## orthorhombic BeCd3S4 (230) surface (Pmn21, No. 31)
r²SCAN results
surface energy σ: 0.44 J m-2